At the PBEsol on HSE06 geometries level, interstitial N (N_i) in baddeleyite-type hafnia (charge +2, spin 1/2, about C1 symmetry, nucleus: Hf with 7 O at 2.03 to 2.26 Å and 1 N at 2.93 Å, 2.93 Å from the atom with the most spin) (remark: the isotropic part lacks core polarization) shows an isotropic hyperfine coupling constant of ¹⁷⁷Hf of 26.3 MHz and a ¹⁷⁷Hf anisotropic hyperfine parameter b (A∥ = a + 2b) of 2.02 MHz.